We ran r2SCAN on wurtzite ZnO doped with 66.7% Mg on the cation sites ((0001) film, in-plane biaxial strain 0%, a single quasi-random Mg32Zn16O48 configuration) (remark: not checked against measurements) and found that its √(C33^D/ρ) is 7.36 km/s.
We ran transition-state theory on optB88-vdW//r²SCAN+rVV10 on the reaction MoO2Cl2 → MoO2Cl* + Cl* at a full inhibitor layer of aniline (bound by aniline → C6H6N* + ½ H2; 2.6 per nm²) on bare Mo(110) (1.54 nm² cell, gas at 10 Pa) (remark: not checked against measurements; from a constrained structure, not a true saddle; the adsorbed precursor is ionized, so this holds only at about one per cell; the product can fall back, so it assumes a further step that takes 1 s; the top may be a constrained point on the way into the layer; with estimated vibrations) and found that its log10 of the net turnover frequency in s⁻¹ at 250 °C, neglecting competing reactions is -8.7, its log10 of the net turnover frequency in s⁻¹ at 400 °C, neglecting competing reactions is -10.0 and its log10 of the net turnover frequency in s⁻¹ at 550 °C, neglecting competing reactions is -10.7.
When a Ti vacancy in a stack of amorphous HfO2 between TiN(001) electrodes (interface 1, electrode-side interfacial plane, coordination 5 N + 1 O, 8.6×10^13 cm^-2) is calculated with PBEsol (remark: one site in one model; only its sign was checked against measurements), the ΔΦe, positive for increasing effective work function is 0.14 eV.
We ran rev-vdW-DF2 on the reaction MoH(NH2)Cp2* → MoHCp2* + NH2* on Mo/N-terminated β-Mo2N(001) (remark: this method puts whole depositions too far uphill) and found that its reaction energy with each species adsorbed separately is -0.05 eV.
When the Cl–H complex (Cl_C–H_i) in 4H-silicon carbide (4H polytype, charge +1, C1 symmetry, local vibrational mode: the 3rd highest of 3, a bend or wag of H across its bond to Si) is calculated with r2SCAN, the proportion of the vibrational mode's kinetic energy localised on the hydrogen of the defect is 0.93 and the angle of the mode eigenvector to the crystallographic c axis at the defect's hydrogen atom is 22 degrees.
We ran scalar-relativistic Hartree-Fock on an isolated pair of neutral F and La atoms (lowest electronic state found, relative to the separate atoms) (remark: not checked against measurements; the basis may hold a barely bound electron too tightly) and found that its energy relative to the separated atoms at R = 0.35 Å is 2555.5 eV.
We ran RPBE//rev-vdW-DF2 on the conversion of surface-bound Me-amd and HCOOH into surface-bound HMe-amd and HCOO on copper (111) (HMe-amd: N,N'-dimethylacetamidine, Me-amd: N,N'-dimethylacetamidinate) and found that its E_act vs. separately adsorbed reactants is 0.27 eV.
When Ta(HCl)(NH2)Cl3 adsorbed on the N-terminated (10-11) surface of ε-TaN is calculated with r²SCAN+rVV10//rev-vdW-DF2 (remark: the same calculation in rev-vdW-DF2 missed its lab check), the formation energy referenced to solid Ta and gas-phase HCl, NH3 and H2 is -7.84 eV.
When one N2 molecule on a defect-free, unsupported hexagonal SiO2 bilayer membrane (physisorbed) is calculated with r²SCAN+rVV10, the centre-of-mass distance to the sheet's mid-plane is 4.55 Å, the acute angle between the molecule's axis and the sheet's normal is 14 degrees, the sum of the net atomic Bader charges in the molecule is 0.00 e, the shortest N(molecule)–O(sheet) distance is 3.21 Å, the N-N bond length in the molecule is 1.099 Å and the largest atomic shift in the 2D host lattice is 0.04 Å.
We ran r²SCAN on r²SCAN+rVV10 geometries on an F atom (bonded to Mo; F-Mo 1.82 Å; one of 4 alike) of intact adsorbed MoF6 on amorphous Al2O3 with 7.2 F atoms/nm² (θ = 0.90 nm⁻²) (remark: one small patch, and a learned potential made the glass; the surface is metastable, as it has a lower form; at best metastable, as a reacted form is lower; less sure, as electrons probably drifted into a level that the hole pulls down) and found that its Bader charge on core-ionised F, counting the hole's positive charge is 0.07 e and its ΔN_Bader of the adsorbate (core-hole state minus ground state, overestimates charge transfer) is 0.43.
When the vacancy–O complex (Va_Si–O_i) in diamond cubic silicon (charge +1, spin 1/2, about C2v symmetry, nucleus: Si with 4 Si at 2.36 Å, 5.74 Å from the atom with the most spin, mean of 4 alike) is calculated with DD-PBE0 on HSE06 geometries (remark: the isotropic part lacks core polarization), the isotropic ²⁹Si hyperfine parameter A_iso is -10.7 MHz and the anisotropic ²⁹Si hyperfine constant b (A∥ = a + 2b) is -1.48 MHz.
We ran PBE0-D3(BJ)//ωB97X-D3(BJ) on the gas-phase dissociation AlH(tBu) → AlH + tBu (remark: not checked against measurements) and found that its 0 K bond dissociation energy is 1.44 eV.